silicon carbide in P6₃/mmc; HSE06; calculated band gap: 1.6 eV; vs observed: SiC (phase not stated): band gap = 3.23 eV (one of several polytypes)
PtCoNiPdSi8 in R3m; PBEsol; calculated band gap: 0.0 eV
Ge2Ga2O5 in P-3m1; PBE; calculated band gap: 0.7 eV
In2Ga3AlSb6 in Cm, +2.4% shear strain between [010] and [100]; PBE; calculated band gap: 0.0 eV